Computed values

Hg$_2$S$_2$Te$_3$Zn$_3$ in R3m, +1% biaxial strain in the (10-10) plane
functional: PET-OMat-S (machine-learned potential)
volume: 29 Å³ per atom

Sr2Au2ZnSi5 in Amm2, +0.5% uniaxial strain along [100]
functional: MACE-MPA-0 (machine-learned potential)
remark: without LO-TO splitting
maximum zone-center phonon frequency (no LO-TO splitting): 324 cm⁻¹

F$_6$NO$_2$V in Cmmm
functional: r2SCAN+D3(BJ)-ATM
mean electronic dielectric constant ε$_∞$: 2.470
long-wavelength refractive index n$_∞$ averaged over polarisation directions: 1.572

barium copper arsenide (BaCu$_4$As$_2$) in Cmmm, at 20 GPa
functional: r2SCAN
remark: without LO-TO splitting
maximum zone-center phonon frequency (no LO-TO splitting): 312 cm⁻¹